Computed values

| compound | symmetry | method | energy of formation [eV/atom] | experiment |
|---|---|---|---|---|
| thallium(III) chloride | C2/m | DFT-r2SCAN | -0.88 | formation enthalpy -315.2 kJ/mol (298 K) |
| Pa2GeAsTe2 | P4_2/mmc | DFT-r2SCAN | -0.96 | - |